LiSrNiF6 [P-31c]; r2SCAN+U and PBEsol+U; static ε_r 7.8
FeTiF6 [P-1]; r2SCAN+U and HSE06; static ε_r 7.3
Ni2(O3)(SO4) [Pmn21]; r2SCAN+U and HSE06; static ε_r 7.6
sarcopside Fe3(PO4)2; r2SCAN+U and HSE06; static ε_r 7.2
Ag3Mg2F7 [I4/mmm]; r2SCAN meta-GGA; static ε_r 16.2
brownmillerite Ca2Al2O5; r2SCAN meta-GGA; static ε_r 11.6
NdNbO4 [C2/c]; r2SCAN meta-GGA; static ε_r 20.6 [observed: static permittivity = 19.6 (ceramic, microwave frequency)]
CoFeO(PO4) [Pnma]; r2SCAN+U and HSE06; static ε_r 10.4